Calculated properties

## the reaction Ti(CH2)(CH3)Cp2* → Ti(CH3)Cp2* + CH2* on Si/Ti-terminated C54-TiSi2(131) (axes a < b < c)
rev-vdW-DF2 results
remark: a lower path, on which other bonds change too, may exist
TS Ti···C distance (bond cleavage): 2.96 Å
ν‡ (magnitude of the imaginary frequency, fixed slab): 128 1/cm
q_Bader(ads) at the TS: -2.27 e
ZPE correction to the forward barrier: 0.04 eV

## reaction Ti(CH3)2(Cp)* → Ti(CH3)(Cp)* + CH3* on Si/Ti-terminated Ti5Si3(0001)
rev-vdW-DF2 results
remark: the program warned about an electronic state; the barrier may be far too high, as the path may not begin at the reactant's lowest pose
TS Ti···C distance (bond cleavage): 2.78 Å
ν‡ (magnitude of the imaginary frequency, fixed slab): 63 1/cm
q_Bader(ads) at the TS: -1.27 e
ZPE correction to the forward barrier: 0.00 eV

## the reaction Ti(N(CH3)2)Cl* → TiCl* + N(CH3)2* on N/Ti-terminated TiN(100)
rev-vdW-DF2 results
remark: an earlier saddle may be higher
TS Ti···C distance (bond cleavage): 3.43 Å
ν‡ (magnitude of the imaginary frequency, fixed slab): 33 1/cm
q_Bader(ads) at the TS: -0.30 e
ZPE correction to the forward barrier: -0.07 eV